We ran HSE06 (partly with r²SCAN force constants) + T-matrix on the point defect Ba_Si in 4H-silicon carbide (4H polytype, quasi-cubic (k) Si site, charge -2) (remark: not checked against measurements; the defect's scattering is probably a little low; a charged defect's resonance can depend on the cell's size; from a small supercell, whose images affect the defect strongly) and found that its lowest phonon scattering resonance frequency (sharp or broad) from phase-shift analysis is 2.9 THz.